First-principles data

1. YZr2Ni9 intermetallic (space group P4/mmm): HLE17 (remark: doubtful) electronic DOS in a window of about ±0.4 eV centered on the Fermi energy 0.151 states/eV per atom
2. La10Co2InSn (space group I4/mmm): r2SCAN electronic DOS in a window of about ±0.4 eV centered on the Fermi energy 1.109 states/eV per atom
3. MgHf2Pd9 (space group P4/mmm), neutral Pd-on-Hf antisite, 24-atom cell: PBEsol electronic DOS in a window of about ±0.4 eV centered on the Fermi energy 0.778 states/eV per atom
4. Ta2Ru3Co3 intermetallic (space group Pmm2), point defect Ni_Co (site 1 of 2), 1 in every 12 substituted: PBEsol electronic DOS in a window of about ±0.4 eV centered on the Fermi energy 1.094 states/eV per atom